Calculated properties

At the r2SCAN+rVV10 level, the reaction B-O + H2O → B-OH + H-O of one molecule with one B-O bond in borosilicate glass with a 4:15 molar ratio of boron to silicon (model composition Si₃₀B₈O₇₂) (at one 1.36 Å bond between the attacked B (bonded to 3 O) and the leaving O (bonded to 1 B and 1 Si, bond angle 141°), selected for its low transition state) (remark: this method missed its lab check on reaction energies; the glass is a bond-switching model) shows a Gibbs free energy of reaction at 25 °C with each gas at 1 bar of -0.09 eV, a Gibbs free energy of reaction at 400 °C with each gas at 1 bar of 0.48 eV and a Gibbs free energy of reaction at 900 °C with each gas at 1 bar of 1.19 eV.
According to r²SCAN, an O atom (bonded to 1 In, 1 Ga and 2 Zn; 3.94 Å from the defect) at interstitial H (charge -1; as H on metal; nearest metals In at 1.9 Å, In at 1.9 Å, Ga at 2.7 Å, Zn at 3.0 Å and Zn at 3.0 Å) in amorphous oxide with a metal composition of In:Ga:Zn = 3:1:1 (remark: not checked against measurements; a learned potential made the glass; usually not the lowest form at this charge; includes a lasting rearrangement of the glass; without the cell's charged background, about 0.2 eV higher per unit of positive charge; with the core hole its sign may differ) has an O 1s binding energy shift in the initial-state approximation, relative to the O mean in the pristine film of -0.24 eV and a defect-induced initial-state shift in the O 1s binding energy of the same atom of -0.02 eV.
According to LAK with a full core hole on r2SCAN geometries, an O atom (of a hydroxyl; neighbours Ga at 1.87 Å (which has 4 O), In at 2.21 Å (6 O), Zn at 2.30 Å (5 O); H at 0.977 Å; 0.98 Å from the defect) at interstitial H (charge +1; as a hydroxyl; nearest metals Ga at 2.4 Å, Zn at 2.7 Å, In at 2.7 Å, Ga at 2.8 Å and In at 3.0 Å) in amorphous oxide with a metal composition of In:Ga:Zn = 1:2:1 (broadened by 1 eV, energy scale aligned to the experimental peak of ZnO) (remark: not checked against measurements; a learned potential made the glass) has an absolute height of the 1st of 2 peaks in the oxygen K-edge absorption spectrum of 1.60 Mb and an O K-edge XANES peak height (absolute cross section, 2nd of 2 peaks) of 0.66 Mb.
At the PBE0-D3(BJ)/SMD//B3LYP-D4 level, the wet-etch step in which aqueous F⁻ breaks the Si-O bond of the SiO₂ cluster model Si(OSiH₃)₂F-OSiH₃ (3 added explicit waters, c(etchant) = 1 mol/L, along the associative path) (remark: this method missed its lab check) shows an overall free-energy barrier ΔG‡ (25 °C, largest climb from the reactants or any earlier minimum) of 82.0 kJ mol⁻¹ and a log10 of the pseudo-first-order Eyring rate constant per bond in s⁻¹ at 25 °C and 1 mol/L etchant of -1.6.
According to r²SCAN, an O atom (bonded to 1 In, 1 Ga and 2 Zn; 2.90 Å from the defect) at interstitial H (charge +1; as a hydroxyl; nearest metals Zn at 2.3 Å, Zn at 2.4 Å, Zn at 2.5 Å, In at 2.5 Å and In at 2.7 Å) in amorphous InGaZnO4 (remark: such values missed their lab check; a learned potential made the glass) has a ¹⁷O quadrupolar coupling constant C_Q of -2.86 MHz and an electric field gradient asymmetry parameter of 0.57.
According to r2SCAN+rVV10, a Pca2_1 Hf₀.₅Zr₀.₅O₂ (001) slab in vacuum (2 cation layers) (polarized along c, alternating planes of hafnium and zirconium, F⁻ attached to the positive face and fluorine substituted for oxygen on the negative face, 1 of each per 26 Å²) (remark: not checked against measurements; it may have no barrier to the lower form; only metastable) has a σ_surf along the 5.04 Å cell vector (tension-positive convention) of 0.11 N/m, a surface stress σs perpendicular to the 5.04 Å cell vector (negative if compressive) of -1.11 N/m and a shear surface stress along the 5.04 Å cell edge (absolute value) of 0.49 N/m.
According to optB88-vdW//rev-vdW-DF2, the surface reaction AlH₃_ads → AlH₂_ads + H_ads on single-crystal Ru(0001) (remark: this method puts whole depositions too far uphill) has a ΔE_rxn (species adsorbed separately) of 0.00 eV.
At the r2SCAN+rVV10 level, (benzene)(1,3-cyclohexadiene)ruthenium adsorbed on a full inhibitor layer of acetylacetone (enol) (bound by Hacac → C5H7O2* + ½ H2; 3.4 per nm²) on TiN (100), bare (slab cell with a surface area of 1.78 nm²) (remark: its electronic state is in doubt) shows a minimum molecule–inhibitor H–H distance of 2.14 angstrom, a precursor Ru height relative to the top of the undisturbed layer (highest heavy atom) of 3.4 angstrom and a sum of the Bader net atomic charges over the adsorbed molecule of 0.00 e.
According to r²SCAN, wurtzite AlN with Mg on 8.33% of the cation sites and Ti on 8.33% of the cation sites ((0001) film at -3% biaxial strain, one quasi-random Al40Mg4Ti4N48 cell, uniform polarization reversal through the layered hexagonal structure) (remark: not checked against measurements) has a ferroelectric switching barrier of 568.4 meV per formula unit, a relative energy of the reversed state (initial state = 0, dopants not redistributed) of 5.7 meV per formula unit and a switched charge density along c divided by two (Ps) of 144.2 μC/cm2.
At the r2SCAN on HSE06 geometries level, the vacancy-H pair (V_{Si}–Hᵢ) in zincblende Si₀.₅Ge₀.₅ (an ordered alloy, charge 0, spin 1/2, about Cs symmetry, nucleus: Ge with 4 Si at 2.40 to 2.41 Å, 3.96 Å from the atom with the most spin, mean of 2 alike) (remark: the isotropic part lacks core polarization) shows a ⁷³Ge Fermi contact hyperfine interaction of -11.7 MHz and a ⁷³Ge dipolar hyperfine constant T (A∥ = a_iso + 2T) of -2.32 MHz.
At the r2SCAN+rVV10 level, the reaction O-H* + SiH(NMe2)3 → O-SiH(NMe2)2* + HNMe2 (first ligand exchange) on Si(100)-(2×1), with one OH and one H on each dimer, and every OH on the same side of the row (1.18 nm² cell) shows a ΔE_ZPE for the forward barrier from the adsorbed state of 0.02 eV, a zero-point energy of the transition state relative to that of the isolated reactants of 0.05 eV, a vibrational zero-point contribution to the adsorption energy ΔE_ads in the pre-reaction complex of 0.04 eV and a zero-point contribution to the reaction energy, with reactants and products each at infinite separation of 0.02 eV.
At the DD-PBE0 on HSE06 geometries level, the H-H pair (Hᵢ–Hᵢ) in monoclinic zirconium(IV) oxide (charge +1, spin 1/2, about C1 symmetry, nucleus: Zr with 7 O at 2.13 to 2.25 Å and 1 H at 2.39 Å, with the most spin) (remark: hardly checked against measurements for such a metal; this charge is never the stable one; the orbital term is left out, and may be large; the isotropic part lacks core polarization) shows a ⁹¹Zr anisotropic hyperfine coupling constant b (A∥ = a + 2b) of -10.5 MHz.